DFT results

* rhombohedral ClHLu (space group R3̄m), 2D slab, 2 ML: vdW-DF-cx work function 3.21 eV
* WC-type NNb (space group P6̄m2): HSE06 density of states within about 0.4 eV of the Fermi level 0.051 states/eV per atom
* monoclinic Fr₂Se₃ (space group Cc), neutral oxygen in an interstitial position (Oᵢ), Se-rich case, periodic cell with 30 atoms: r2SCAN+D4 (remark: doubtful: it includes the strain energy of another functional's geometry) formation energy -1.27 eV
* trigonal Co₄Ge₂Ru₃Si₂ (space group P3m1), substitutional platinum impurity at the ruthenium site (Pt_Ru) (7-fold site), substituted fraction x = 1/9: vdW-DF2 density of states within about 0.4 eV of the Fermi level 1.024 states/eV per atom, spin polarisation near the Fermi level -13.37 %, largest spin moment on one atom 1.136 μB
* tetragonal CaNi₄Sn₆ (space group I4̄2m), (001) slab, film thickness 4.7 Å: HSE06 work function 4.29 eV
* Au4Ag3Al (space group P4/mmm), neutral Al-on-Au antisite (12-fold site), 32-atom cell, from the pure elements: MS1 (remark: doubtful: it includes the strain energy of another functional's geometry) formation energy -0.54 eV
* hexagonal CuPbY (space group P6₃mc), (101̄0) slab, film thickness 11.8 Å: HSE06 density of states within about 0.2 eV of the Fermi level 0.348 states/eV per atom
* ZrRuFeSn (space group F-43m), (110) surface, 6.7 Å film: PBEsol (remark: doubtful) magnetic moment 0.21 μB/atom